Task: estimate the r²SCAN+rVV10 result for cubic Rb2TeBr6.
Answer: density 4.22 g/cm³, energy above competing phases -82 meV/atom and cohesive energy 2.64 eV/atom

Task: estimate the DFT-PBE result for Ba2TlCsI6 in Pmn21.
Answer: density 4.24 g/cm³, energy above competing phases 18 meV/atom and cohesive energy 2.97 eV/atom

Task: estimate the r²SCAN+rVV10 result for SbAsP2Se6 in P1.
Answer: exfoliation energy 17.4 meV/Å²

Task: estimate the r²SCAN+rVV10 result for Hg2CuCsI6 in P21.
Answer: formation energy -0.6 eV/atom

Task: estimate the the learned potential PET-MAD, at its own relaxed structure and not DFT's result for LuSb2S4I in C2/m.
Answer: volume, as a learned potential alone relaxes it 29.46 Å³ per atom, formation energy, as a learned potential alone relaxes it -0.917 eV per atom and energy above rivals, as a learned potential alone relaxes it 41 meV per atom

Task: estimate the DFT-r2SCAN result for Ag2Na5F8 in Cmmm.
Answer: formation energy -2.4 eV/atom

Q: What does HSEsol give for LaHS in P63/mmc?
A: The calculated least direct gap is 2.99 eV, the density is 5.45 g/cm³ and the energy above competing phases is -108 meV/atom.

Q: What does DFT-r2SCAN give for NiFe2Ti in F-43m?
A: The largest atomic moment is 3.08 μB, the magnetisation is 1.25 T, the size of the spin polarisation at Fermi level is 22 % and the lead of parallel spins over the best other order is 69 meV per magnetic atom.

Q: What does DFT-r2SCAN give for Rh3Li3O8 in R-3m?
A: The formation energy is -1.3 eV/atom.

Task: estimate the r²SCAN+rVV10 result for OsSr4O6Cl in P4/mmm.
Answer: formation energy -2.4 eV/atom

Q: What does DFT-r2SCAN give for Pt2ZrSc in Fm-3m?
A: The formation energy is -1.1 eV/atom.

Q: What does DFT-r2SCAN give for ZnCdZr2 in Fm-3m?
A: The volume is 20 Å³/atom.

Q: What does DFT-r2SCAN give for K4CsI5 in Pmma?
A: The density is 2.73 g/cm³, the energy above competing phases is 65 meV/atom and the cohesive energy is 2.70 eV/atom.

Task: estimate the r²SCAN+rVV10 result for K2AuBi in Cmcm.
Answer: density 5.87 g/cm³, energy above competing phases -36 meV/atom and cohesive energy 2.54 eV/atom

Task: estimate the DFT-r2SCAN result for FeMn2Sr8N8 in C2/m.
Answer: magnetic moment 0.0 μB/atom

Q: What does r²SCAN+rVV10 give for Be2CrCl6 in C2/m?
A: The formation energy is -1.6 eV/atom.

Q: What does DFT-PBEsol give for Cu2FeTi2 in I4/mmm?
A: The volume is 13 Å³/atom.

Q: What does DFT-PBE give for Lu2Cs3I9 in P-3m1?
A: The magnetic moment is 0.0 μB/atom.

Task: estimate the r²SCAN with independent particles and HSE06's gap, at long wavelengths result for LiAlS2O8 in P-4 (gap: HSE06, wavelength: 589, thickness: 500).
Answer: long-wave refractive index by independent particles 1.47 and long-wave birefringence by independent particles 0.010

Task: estimate the DFT-r2SCAN result for Al2Y6As7 in R-3.
Answer: density 5.16 g/cm³, energy above competing phases 88 meV/atom, cohesive energy 4.91 eV/atom and states at Fermi level 0.16 per eV per atom

Task: estimate the DFT-r2SCAN result for Co2MgCsO6 in P-1.
Answer: volume 15 Å³/atom

Q: What does DFT-r2SCAN give for BaPbCu2S4 in Ama2?
A: The formation energy is -0.9 eV/atom.

Task: estimate the DFT-r2SCAN result for W2K3Cl9 in R32.
Answer: largest atomic moment 1.25 μB, magnetisation 0.00 T and lead of parallel spins over the best other order -131 meV per magnetic atom

Experimentally, Ni2P (P-62m) has a density of 7.33 g/cm³ (hexagonal).
Q: What does DFT-r2SCAN give for Ni2P in P-62m?
A: The density is 7.54 g/cm³, the energy above competing phases is 33 meV/atom, the cohesive energy is 4.72 eV/atom and the states at Fermi level is 0.64 per eV per atom.

Q: What does r²SCAN+rVV10 give for GaAsO3 in P6322?
A: The volume is 13 Å³/atom.

Q: What does r²SCAN+rVV10 give for CsN3 in P4/mmm?
A: The magnetic moment is 0.0 μB/atom.

Task: estimate the DFT-HSE06 result for TlOF in Pbcm.
Answer: calculated band gap 0.6 eV

Q: What does DFT-PBE give for SnS in I41md?
A: The magnetic moment is 0.0 μB/atom.

Q: What does DFT-r2SCAN give for RuRe3Y2 in Cmcm?
A: The volume is 18 Å³/atom.

Task: estimate the DFT-r2SCAN result for Tl3Zr4Lu in I4/mcm.
Answer: density 10.13 g/cm³, energy above competing phases 59 meV/atom, cohesive energy 4.34 eV/atom and states at Fermi level 0.46 per eV per atom

Q: What does DD-r²SCANH with spin-orbit coupling give for half-Heusler ZnLiAs?
A: The excess of the least direct gap over the band gap by DD-r2SCANH is 0.00 eV.

Q: What does DFT (LDA) give for BeB2C2 in Pmmn (compare: mixture)?
A: The volume in LDA is 7.51 Å³ per atom and the formation energy in LDA is -0.111 eV per atom.